Computed values

formula  space group  system  theory  result
TiMn2Se6  P-3m1  at 1 GPa  r2SCAN+rVV10  volume change -3.007 %
Tl2MnF4  I4/mmm  -  LDA+U  CBM effective mass 0.45 m_0